Computed values

crystal  case  method  remark  overall energy barrier without zero-point correction [eV]  ZPE correction to the activation energy [eV]  ν_0(300 °C) [s⁻¹]
H ingress at the Si-terminated (111) face of TiSi₂ (C54)  axes a < b < c, 1.5 H atoms/nm², from its most stable site up to 2.15 Å deep to that 2.15 to 4.3 Å deep  rev-vdW-DF2  not checked against measurements; the clean surface is partly reconstructed  0.52  -0.06  1.2e+13